Calculated properties

When LiMnFeF6 (P312) is calculated with r2SCAN+U, the magnetization M is 0.00 Bohr magnetons per atom.
We ran rev-vdW-DF2 on CsTl₄I₅ (P4/mmm, no. 123) and found that its E_f is -0.82 eV/atom.
When CsKFe2O4 (C2221) is calculated with r²SCAN, the maximum atomic magnetic moment μ_max is 3.48 μ_B, the magnetization is 0.00 T and the magnetic energy difference ΔE = E_other − E_FM (lowest-energy other order) is -488 meV per magnetic atom.
We ran r2SCAN+U+rVV10 on FeMoI₅ (C2/m, no. 12) and found that its maximum atomic magnetic moment μ_max is 3.59 μ_B, its magnetization is 0.00 T and its magnetic energy difference ΔE = E_other − E_FM (lowest-energy other order) is -57.5 meV per magnetic atom.
We ran r²SCAN on ReO(PO4) (P-1) and found that its D_calc is 5.62 g cm⁻³, its energy relative to competing phases is 27 meV per atom and its atomisation energy per atom is 5.57 eV/atom.
When TiRuAs (Ima2, no. 46) is calculated with r2SCAN+rVV10, the volume is 14.7 A^3/atom.
When Ba₂Ni₃ (P3̄m1, no. 164) is calculated with GGA-PBE, the magnetization M is 0.00 Bohr magnetons per atom.
We ran r²SCAN on UMnB₄ (Pbam, no. 55) and found that its volume is 9.9 A^3/atom.
When TlLaSe₂ (Fd3̄m, no. 227) is calculated with DD-r2SCANH with spin-orbit coupling, the computed E_g is 2.30 eV.
When LaGaGe (P3̄m1, no. 164) is calculated with the RPA on formation and cohesion (on PBEsol's orbitals), the energy of formation from the elements within the RPA is -0.80 eV/atom.
We ran r²SCAN on K₂CuVS₄ (Fddd, no. 70) and found that its optical dielectric constant calculated with r2SCAN is 4.86.
We ran r2SCAN+rVV10 on Cs₂PtI₅ (P4/mmm, no. 123) and found that its computed E_g is 0.32 eV.